First-principles data

Q: What does r2SCAN+rVV10 give for a freestanding Hf0.5Zr0.5O2 membrane with (001) faces and 6 cation layers, derived from the antipolar orthorhombic Pbca polymorph (indexed on a 10.0 × 5.2 × 5.1 Å cell, Hf and Zr in alternate planes, with 2 × (O replaced by NH) on each face per 53 Å² cell) (remark: not checked against measurements)?
A: The relative change in interlayer spacing from the bulk value for cation layers 1 and 2 (layer 1 at the surface, mean of the two faces) is -2.2 %, the relative change in interlayer spacing from the bulk value for cation layers 2 and 3 (layer 1 at the surface, mean of the two faces) is 0.3 % and the relative change in interlayer spacing from the bulk value for cation layers 3 and 4 (layer 1 at the surface, mean of the two faces) is 0.1 %.

Q: What does r2SCAN+rVV10 give for an unsupported thin film of zincblende ZnO (F-43m) cut parallel to (110), 10 cation layers thick (indexed on a 4.5 × 4.5 × 4.5 Å cell, 2×2 cell, with 3 HF taken up on each face per 58 Å² cell) (remark: not checked against measurements)?
A: The relative change in interlayer spacing from the bulk value for cation layers 1 and 2 (layer 1 at the surface, mean of the two faces) is 9.1 %, the relative change in interlayer spacing from the bulk value for cation layers 2 and 3 (layer 1 at the surface, mean of the two faces) is -3.4 %, the relative change in interlayer spacing from the bulk value for cation layers 3 and 4 (layer 1 at the surface, mean of the two faces) is 1.3 %, the relative change in interlayer spacing from the bulk value for cation layers 4 and 5 (layer 1 at the surface, mean of the two faces) is -0.9 % and the relative change in interlayer spacing from the bulk value for cation layers 5 and 6 (layer 1 at the surface, mean of the two faces) is 0.7 %.

Task: estimate the r2SCAN+rVV10 result for an unsupported 5-cation-layer ZrO2 (111) slab cleaved from the monoclinic P21/c phase (with 3 HCl taken up on each face per 49 Å² cell) (remark: not checked against measurements).
Answer: relative change in interlayer spacing from the bulk value for cation layers 1 and 2 (layer 1 at the surface, mean of the two faces) 0.7 % and relative change in interlayer spacing from the bulk value for cation layers 2 and 3 (layer 1 at the surface, mean of the two faces) 0.5 %

Task: estimate the r2SCAN+rVV10 result for a free-standing rutile (P42/mnm) TiO2(001) slab with 10 cation layers (2×2 cell, with 3 × (O added as a peroxide) on each face per 84 Å² cell) (remark: not checked against measurements).
Answer: relative change in interlayer spacing from the bulk value for cation layers 1 and 2 (layer 1 at the surface, mean of the two faces) -28.7 %, relative change in interlayer spacing from the bulk value for cation layers 2 and 3 (layer 1 at the surface, mean of the two faces) 25.1 %, relative change in interlayer spacing from the bulk value for cation layers 3 and 4 (layer 1 at the surface, mean of the two faces) -19.2 %, relative change in interlayer spacing from the bulk value for cation layers 4 and 5 (layer 1 at the surface, mean of the two faces) 18.6 % and relative change in interlayer spacing from the bulk value for cation layers 5 and 6 (layer 1 at the surface, mean of the two faces) -17.0 %

Task: estimate the r2SCAN+rVV10 result for a free-standing (010) film of 2 cation layers cut from polar orthorhombic (Pca21) HfO2 (polar axis c, with 2 H2O taken up on each face per 26 Å² cell) (remark: not checked against measurements).
Answer: relative change in interlayer spacing from the bulk value for cation layers 1 and 2 (layer 1 at the surface, mean of the two faces) -1.4 %

Task: estimate the r2SCAN+rVV10 result for a free-standing β-Ga2O3 (010) slab (C2/m phase) with 7 cation layers (indexed on a 12.2 × 3.0 × 5.8 Å cell, bare) (remark: this method missed its lab check).
Answer: relative change in interlayer spacing from the bulk value for cation layers 1 and 2 (layer 1 at the surface, mean of the two faces) 14.0 %, relative change in interlayer spacing from the bulk value for cation layers 2 and 3 (layer 1 at the surface, mean of the two faces) -2.4 % and relative change in interlayer spacing from the bulk value for cation layers 3 and 4 (layer 1 at the surface, mean of the two faces) 1.0 %

Q: What does r2SCAN+rVV10 give for a (110) slab in vacuum with 10 cation layers cleaved from bulk rock-salt GaN (space group Fm-3m) (2×2 cell, with 3 H2O taken up on each face per 50 Å² cell) (remark: not checked against measurements; the film's outer layers changed phase)?
A: The relative change in interlayer spacing from the bulk value for cation layers 1 and 2 (layer 1 at the surface, mean of the two faces) is 27.1 %, the relative change in interlayer spacing from the bulk value for cation layers 2 and 3 (layer 1 at the surface, mean of the two faces) is -1.8 %, the relative change in interlayer spacing from the bulk value for cation layers 3 and 4 (layer 1 at the surface, mean of the two faces) is 3.4 %, the relative change in interlayer spacing from the bulk value for cation layers 4 and 5 (layer 1 at the surface, mean of the two faces) is -1.8 % and the relative change in interlayer spacing from the bulk value for cation layers 5 and 6 (layer 1 at the surface, mean of the two faces) is 1.4 %.

Task: estimate the r2SCAN+rVV10 result for a free-standing rutile (P42/mnm) GeO2(101) slab with 6 cation layers (2×1 cell, with 6 H2O taken up on each face per 46 Å² cell) (remark: not checked against measurements).
Answer: relative change in interlayer spacing from the bulk value for cation layers 1 and 2 (layer 1 at the surface, mean of the two faces) 0.6 %, relative change in interlayer spacing from the bulk value for cation layers 2 and 3 (layer 1 at the surface, mean of the two faces) -0.1 % and relative change in interlayer spacing from the bulk value for cation layers 3 and 4 (layer 1 at the surface, mean of the two faces) 0.0 %